Simulation summary

[r2SCAN meta-GGA] an extra Al atom in amorphous Na2Si2O5, charge +3, mean over cells (remark: a learned potential made the glass): Bader charge of Al (at the start of migration) = 2.59 e, net spin moment (at the start of migration) = 0 μB, distance from Al to its nearest atom (at the start of migration) = 1.73 Å, strain energy of the glass (at the start of migration) = 7.91 eV
[HSE06 at r²SCAN's lattice] 4H-carborundum in P63mc, carbon–gallium defect pair (C_{i}–Ga_{Si}), 4H polytype, charge +1, Cs symmetry, local vibrational mode: the only one, mainly a stretch of C-C: harmonic wavenumber = 1927 cm-1
[HSE06 hybrid DFT] Nb_Si substitution in the Ru(0001)/amorphous SiO2/Ru(0001) sandwich containing 1.1 extra O per nm², 2.5 Å from the electrode surface plane at interface 1, coordinated by 4 O, 10.5×10¹³ cm⁻² (remark: one site in one model; run without spin): number of Bader electrons that the electrode gains from the defect = 0.39, Bader charge of the Nb atom = 2.63 e
[r²SCAN on r²SCAN+rVV10 geometries] a-SiO2 (4.1 OH/nm²), Zr atom (in ClZr; bonded to Cl, and to 3 O of the surface) of the adsorbed product of the step O-H* + (O)2ZrCl2* → (O)3ZrCl* + HCl (earlier: ZrCl4 binds at O-H and loses Cl as HCl, then the grafted group loses Cl as HCl to another O-H), adsorbed at a surface density of 0.69 × 10¹⁴ per cm² (remark: one small patch, and a learned potential made the glass; the surface is metastable, as it has a lower form; the product may have lower forms): Bader charge of Zr (ground state) = 2.57 e, Bader charge of Zr (with the core hole, counting its charge) = 2.61 e, adsorbate's gain of Bader electrons with the core hole (which overstates the charge transfer) = 0.68
[r2SCAN meta-GGA] magnesium monoxide in Fm-3m, vacancy–chlorine defect pair (V_{O}–Cl_{O}), in the most stable geometry along its diffusion pathway (remark: a rival form or path lies close; not checked against measurements): relaxation volume (charge +3, Fermi level at the valence band top) = 23.6 Å³, relaxation volume (charge +3, Fermi level at the conduction band bottom) = 53.0 Å³
[rev-vdW-DF2] β-Si3N4(0001) with 6.0 NH2 and 6.0 NH per nm², band of the torsion of CH3 bonded to N (mixed with the rock of CH3 bonded to N; the higher in wavenumber of 2 such; 2 modes per cell) at the reacting site after the step N-H* + HfCp(NMe2)3 → N-Hf(C5H5)(NMe2)2* + HNMe2, 1.5 nm² cell (remark: such values missed their lab check in r2SCAN+rVV10; the product may have lower forms; less sure, as it couples to atoms that were held): harmonic wavenumber (intensity-weighted mean) = 347 cm-1
[rev-vdW-DF2] OCHNCHCO on Cu(111) (remark: this method missed its lab check): formation energy (against H2O(g), CH4(g), NH3(g) and H2(g)) = 5.70 eV
[rev-vdW-DF2] dissociation of adsorbed N(CH3)3 into adsorbed CH3N(CH2)CH3 and H on W(110) (remark: this method missed its lab check): activation barrier from the adsorbed reactant = 0.56 eV, energy of the transition state relative to the gas-phase reactant = -0.67 eV
[scalar-relativistic MP2] an isolated pair of neutral Ne and Ba atoms, lowest electronic state found, classical scattering by the repulsive part of the potential, by centre-of-mass energy (remark: not checked against measurements; the basis may hold a barely bound electron too tightly): momentum-transfer cross section (at 3000 eV) = 0.499 Å²
[HSE06 on r²SCAN geometries] amorphous In2O3 (a-In2O3), O atom (bonded to 3 In; 2.91 Å from the defect) at an O vacancy (charge +2; the missing O was bonded to 4 In; nearest metals In at 2.2 Å, In at 2.4 Å, In at 2.4 Å, In at 2.7 Å and In at 4.0 Å) (remark: such values missed their lab check; a learned potential made the glass): quadrupole coupling C_Q of ¹⁷O = 6.64 MHz
[RPBE//rev-vdW-DF2] the reaction MoO2I2* → MoOI2* + O* on Si-terminated Mo3Si(110) (remark: it probably has a faster way to split): activation barrier from the adsorbed reactant = 0.67 eV, energy of the transition state relative to the gas-phase reactant = -1.11 eV
[RPBE on rescaled r²SCAN geometries] PtAl in P213, freestanding [111]-oriented nanowire, 1.18 nm in diameter,, 64 atoms/cell, cell formula Al32Pt32 (remark: not checked against measurements): excess energy over the bulk crystal (0 K) = 0.530 eV/atom, excess energy per nominal surface area (0 K) = 1.69 J/m²
[r2SCAN meta-GGA] amorphous In-Ga-Zn oxide (In:Ga:Zn = 5:1:6), Zn atom (bonded to 4 O; 3.58 Å from the defect) at an O vacancy holding one H (charge +1; as H on metal; the missing O was bonded to 1 In, 1 Ga and 1 Zn; nearest metals Ga at 1.8 Å, Zn at 2.0 Å, In at 2.5 Å, Zn at 3.3 Å and In at 3.8 Å) (remark: such values missed their lab check; a learned potential made the glass): quadrupole coupling C_Q of ⁶⁷Zn = 16.3 MHz, field-gradient asymmetry η = 0.63
[rev-vdW-DF2] CH2CNC on Al-terminated RuAl(100): net Bader charge on the adsorbate = -1.10 e, work function change on adsorption (one adsorbate per 1.07 nm²) = 0.20 eV, highest harmonic wavenumber of the adsorbate = 3115 cm-1
[LAK on r²SCAN geometries] low-density a-InGaZnO4 (ρ = 5.53 g/cm³), O atom (bonded to 1 In, 2 Ga and 1 Zn; 3.41 Å from the defect) at interstitial H (charge +1; as a hydroxyl; nearest metals Zn at 2.5 Å, In at 2.6 Å, Zn at 2.6 Å, Ga at 2.7 Å and Zn at 2.9 Å) (remark: such values missed their lab check; a learned potential made the glass; the structure isn't a minimum in HSE06; includes a lasting rearrangement of the glass): quadrupole coupling C_Q of ¹⁷O = 2.03 MHz
[DFT-LDA] lithium- and titanium-codoped wurtzite GaN, with 4.17% and 8.33% of cation sites occupied, respectively, fully relaxed, single Ga42Ti4Li2N48 SQS (remark: not checked against measurements): longitudinal sound speed along c at open circuit = 7.84 km/s
[DD-PBE0 on HSE06 geometries] alpha-Al2O3 in R-3c, Sb on Al's site, charge +1, spin 1/2, about C3 symmetry, nucleus: O with 4 Al at 1.84 to 2.00 Å, 4.2 Å from the atom with the most spin, mean of 3 alike (remark: this charge is never the stable one): isotropic ¹⁷O hyperfine coupling a = -5.95 MHz, axial ¹⁷O hyperfine coupling b (A∥ = a + 2b) = -1.18 MHz, net spin on the atom (in its Voronoi cell) = 0.007 electrons
[r²SCAN+rVV10] Cl-covered Si(111), reaction SiH2(g) + Cl* → SiH2Cl* (insertion in a surface bond) at a surface Si atom, 1.15 nm² cell (remark: not checked against measurements; a structure isn't fully relaxed; other bonds change too): adsorption energy before reaction (negative if bound) = -0.71 eV
[rev-vdW-DF2//r²SCAN+rVV10] TiCl4-adsorbed hydroxylated wurtzite ZnO(0001) slab with 5.6 bridging OH/nm², associative (non-dissociative) adsorption at 0.92 nm⁻² (remark: not checked against measurements; the slab has an unscreened polarization field; a bond of the surface opens): adsorption energy (negative if bound) = -3.31 eV
[RPBE//rev-vdW-DF2] the reaction Mo((CH3)3CN)2(N(CH3)2)N* → Mo((CH3)3CN)2(N(CH3)2)* + N* on Mo/N-terminated β-Mo2N(001) (remark: this method puts whole depositions too far uphill; the program warned about an electronic state): reaction energy (each species adsorbed separately) = -0.18 eV
[ωB97X-D3(BJ)] gaseous AlFCl2⁺, doublet, cation of: dichlorofluoroaluminium: harmonic wavenumber (mode 1 of 6 in ascending order) = 145 cm-1, harmonic wavenumber (mode 2 of 6 in ascending order) = 178 cm-1, harmonic wavenumber (mode 3 of 6 in ascending order) = 194 cm-1, harmonic wavenumber (mode 4 of 6 in ascending order) = 413 cm-1, harmonic wavenumber (mode 5 of 6 in ascending order) = 469 cm-1, harmonic wavenumber (mode 6 of 6 in ascending order) = 1003 cm-1
[collision-limit rate theory on ωB97M-V//ωB97X-D3(BJ)] gas-phase ligand-exchange reaction Zn(C2H5)2 + AlH3 → ZnH(C2H5) + AlH2(C2H5) (remark: not checked against measurements; no saddle was found, and the real rate may be far lower): log10 of an upper bound on the rate constant in cm³ molecule⁻¹ s⁻¹ (100 °C, high-pressure limit) = -9.3, log10 of an upper bound on the rate constant in cm³ molecule⁻¹ s⁻¹ (200 °C, high-pressure limit) = -9.3, log10 of an upper bound on the rate constant in cm³ molecule⁻¹ s⁻¹ (300 °C, high-pressure limit) = -9.3, log10 of an upper bound on the rate constant in cm³ molecule⁻¹ s⁻¹ (400 °C, high-pressure limit) = -9.2
[harmonic transition-state theory on rev-vdW-DF2] loss of a C atom from CHC* to the Co/Si-terminated CoSi(100) surface, leaving CH* + C* (remark: this method missed its lab check on barriers; the surface itself rearranges): log10 of the backward rate constant in s⁻¹ (300 °C, per site at unit coverages) = 5.4
[rev-vdW-DF2] surface reaction Al(N(CH3)2)3I(ads) → Al(N(CH3)2)2I(ads) + N(CH3)2(ads) on aluminum-terminated Al3Ta(110) (remark: the barrier may be too low, as DFT didn't follow the whole path): Al-N distance in the transition state (breaking bond) = 2.96 Å, magnitude of the transition state's imaginary frequency (rigid slab) = 14 cm-1, net Bader charge on the adsorbate in the transition state = -1.66 e, zero-point correction to the forward barrier = -0.06 eV
[r²SCAN+rVV10] an antiparallel bilayer of HfSe2 in AbC AcB stacking, sites lettered from the bottom, anions in capitals: interlayer spacing between the facing atomic planes = 3.199 Å, interlayer shear mode of rigid layers = 11.6 cm-1, interlayer breathing mode of rigid layers = 26.2 cm-1
[optB88-vdW//rev-vdW-DF2] vanadium disilicide(20-21) surface in P6222, outer planes as cut: VSi2/V/Si2/Si at depths of 0.0/0.6/0.7/1.2 Å (remark: not checked against measurements): surface energy = 2.29 J/m2
[r2SCAN meta-GGA] N dopant at the O site of amorphous In-Ga-O with cation ratio In:Ga = 1:5, in place of an O atom that had three Ga nearest neighbors at 1.84, 1.84 and 1.92 Å (remark: a learned potential made the glass; not checked against measurements, and a related check on crystals missed; one site in one model): reaction energy of filling the O vacancy (negative if favourable) (from ½N2, charge 0 when empty and -1 when filled, Fermi level at the conduction band minimum) = -0.98 eV, reaction energy of filling the O vacancy (negative if favourable) (from ½N2, charge +2 when empty and -1 when filled, Fermi level at the conduction band minimum) = -2.10 eV
[ωB97M-V/C-PCM//B3LYP-D4] aqueous cleavage of the Si-O bond of Si(OSiH3)2(OH)-OSiH3 (a cluster model of SiO2) by water (helped by NH4⁺), associative pathway, 3 additional explicit waters, etchant concentration 1 mol/L (remark: this method missed its lab check): Gibbs energy of the reactant complex relative to the separated reactants (25 °C) = 27.5 kJ/mol, Gibbs energy of the first intermediate relative to the separated reactants (adduct, 25 °C) = 100.5 kJ/mol, Gibbs energy of the second intermediate relative to the separated reactants (adduct, 25 °C) = 82.6 kJ/mol, Gibbs energy of the product complex relative to the separated reactants (25 °C) = 38.6 kJ/mol
[PBE0-D3(BJ)//ωB97X-D3(BJ)] gas-phase ion-pair formation e⁻ + Cu(acac)(PF3) → Cu(acac)⁺ + PF3⁻ + e⁻, acac: acetylacetonato (remark: not checked against measurements; the double hybrid and the other functionals disagree): thermochemical threshold energy at 0 K = 9.17 eV
[r2SCAN meta-GGA] Au in Fm-3m, Ru on Au's site next to a vacancy of Au, in the lowest form on its migration path (remark: a rival form or path lies close; the same calculation in PBEsol missed its lab check): relaxation volume = -10.3 Å³
[r²SCAN+rVV10] bare TiN(100) slab, reaction Ru(tmm)(CO)3 → Ru(tmm)(CO)2* + CO* (Ru(tmm)(CO)3 = tricarbonyl(trimethylenemethane)ruthenium) at a full inhibitor layer of hexanethiol (bound by HexSH → C6H13S* + ½ H2; 5.6 per nm²), less one molecule per cell,, 1.78 nm² supercell (remark: not checked against measurements; a higher saddle may lie on the way; from a constrained structure, not a true saddle): transition-state energy (relative to the separated reactants) = 1.72 eV, shift of the transition-state energy by the inhibitor (inhibited less uninhibited surface, each at its best site) = 2.49 eV
[optB88-vdW//rev-vdW-DF2] SiCl3OH* → SiCl2OH* + Cl* on the Si-terminated (10-11) surface of hexagonal MoSi2 (remark: not checked against measurements): reaction energy (each species adsorbed separately) = -0.99 eV